DFT results

Within r2SCAN, the (100) surface of ScAlN2 in P4/nmm (12.3 Å film) is found to have an EA of 2.92 eV.

Within mBEEF, the (100) surface of AuCu2In4 in C2/m (3.6 Å film) is found to have a work function φ of 4.05 eV.

a (100)-oriented SnTaO3 surface in C2, #5 (10.3-Å-thick slab) was studied in PBEsol, where its EA equals 4.93 eV.

The point defect Cd_Nb in wolframite InNbO4 (sublattice concentration 1/4) was studied in HSE06, where its calculated widest gap in the density of states around EF equals 2.658 eV, its calculated E_gap (HOMO-LUMO) equals 0.702 eV, its net magnetic moment of the simulation cell (spin only) equals 3 μB and its maximum spin magnetic moment on a single atom equals 0.741 μB.

CaZrAsPO8 in Cm was studied in PBEsol, where its conduction-band effective mass equals 1.12 mₑ.

Within HSE06, a (101)-oriented Sc3NiZn2 surface in P4/mmm, #123 (12.3-Å-thick slab) is found to have a calculated VBM–CBM gap of 0.00 eV.

a (001)-oriented WRu2 surface in I41/amd, #141 (17.6-Å-thick slab) was studied in r2SCAN+rVV10, where its work function φ equals 5.05 eV.

Within PET-OMAD-S (machine-learned potential), the point defect v_V (q = 0) (site 2 of 5) in V14MoIr in P4/mmm, #123 (32-atom supercell, referenced to the pure elements) is found to have a formation enthalpy of 2.43 eV.